Simulation summary

According to DFT-r2SCAN, the (0001) surface plane of Ni₂ZrSb (P6₃/mmc) (half a plane of Sb termination above Ni) has a surface energy σ of 2.06 J/m^2.
At the DFT-r2SCAN level, the (101) surface plane of LaRh₂Sn₄ (Pnma) (Rh termination above Sn, half a plane of Sn, half a plane of Sn, Sn, Rh, Rh and Rh) shows a surface energy σ of 1.13 J/m^2.
At the DFT-r2SCAN level, the (11-1) surface plane of pavonite (AgBi₃S₅) (S termination above BiS) shows a surface energy σ of 0.35 J/m^2.
At the DFT-r2SCAN level, the (001) surface of NbRh (P2/m) (ending in NbRh over NbRh) shows a surface energy σ of 2.35 J/m^2.
According to r2SCAN+rVV10, the (10-1) surface plane of BaSrTiSe₄ (P2₁/m) (Sr termination above Se) has a surface energy σ of 0.40 J/m^2.
At the DFT-r2SCAN level, the (111) surface plane of Sc₃InO (Pm-3m) (half a plane of O termination above Sc₃In) shows a surface energy σ of 1.26 J/m^2.
At the DFT-r2SCAN level, the (010) surface plane of Ag₂PO₄ (Fddd) (2 O termination above Ag) shows a surface energy σ of 0.45 J/m^2.
According to DFT-r2SCAN, the (001) surface plane of AlV₂O₄ (I4₁/amd) (half a plane of Al termination above V₂O₄) has a surface energy σ of 1.94 J/m^2.
According to r2SCAN+rVV10, the (010) surface plane of K₂AgTaS₄ (Fddd) (2 S termination above K₂AgTa) has a surface energy σ of 0.34 J/m^2.
According to DFT-r2SCAN, the (10-12) surface plane of GdZnTl (P6₃/mmc) (ZnTl termination above 2 Gd) has a surface energy σ of 0.91 J/m^2.
According to DFT-r2SCAN, the (103) surface plane of V₃Mn₂Ru (P4/mmm) (V₃Mn₂Ru termination above V₃Mn₂Ru) has a surface energy σ of 2.37 J/m^2.
At the DFT-r2SCAN level, the (10-14) surface plane of AgBiS₂ (R-3m) (AgBiS₂ termination above AgBiS₂) shows a surface energy σ of 0.31 J/m^2.
At the DFT-r2SCAN level, the (10-12) surface plane of Ba₃Hf₂TiO₉ (P-3m1) (half a plane of O termination above Ba₃Hf₂TiO₃) shows a surface energy σ of 1.41 J/m^2.
According to r2SCAN+rVV10, the (10-1) surface plane of MnTe₂S₆ (C2/m) (half a plane of S termination above half a plane of Te, half a plane of S, half a plane of Mn, half a plane of S, half a plane of Te, half a plane of S and S) has a surface energy σ of 0.24 J/m^2.
According to r2SCAN+rVV10, the (10-10) surface of RhTe6Br3 (R-3c) (ending in Br over Te, Te, Te and RhBr) has a surface energy σ of 0.20 J/m^2.
At the r2SCAN+rVV10 level, the (001) surface plane of KTlBr₄ (Pnna) (2 Br termination above TlBr₂) shows a surface energy σ of 0.14 J/m^2.
According to DFT-r2SCAN, the (110) surface plane of AlTiNbO₆ (P4₂nm) (3 O termination above Al₂Ti₂Nb₂O₆) has a surface energy σ of 0.93 J/m^2.
At the DFT-r2SCAN level, the (10-10) surface plane of Ba₃ZnRu₂O₉ (P6₃/mmc) (half a plane of Ba₂Zn₂ termination above O) shows a surface energy σ of 0.90 J/m^2.
At the DFT-r2SCAN level, the (110) surface plane of NaCl-type SnP (SnP termination above SnP) shows a surface energy σ of 0.61 J/m^2.
According to DFT-r2SCAN, the (010) surface plane of Sr₁₃Al₆Si₈O (C2/m) (Sr₁₃Al₆Si₈O termination above Sr₁₃Al₆Si₈O) has a surface energy σ of 0.90 J/m^2.
According to DFT-r2SCAN, the (101) surface of Ag2PdF6 (P42/mnm) (ending in AgF over F) has a surface energy σ of 0.33 J/m^2.
According to DFT-r2SCAN, the (01-1) surface plane of KGdMo₂O₈ (P-1) (O termination above 2 O) has a surface energy σ of 0.42 J/m^2.
According to DFT-r2SCAN, the (101) surface plane of MgRu₂O₆ (P4₂/mnm) (O termination above RuO) has a surface energy σ of 1.35 J/m^2.
According to r2SCAN+rVV10, the (001) surface plane of KC₆O₃NH₂Cl₂ (P-1) (Cl termination above H) has a surface energy σ of 0.10 J/m^2.